{"compound": "MnGaGe", "space_group": "P4/nmm, tetragonal", "system": "-3.6% biaxial strain in the (100) plane", "measured": "unstrained MnGaGe (Cu2Sb type, P4/nmm): saturation moment per atom = 0.553 μB", "method": "MS-PBEl", "net moment [μB/atom]": 0.6}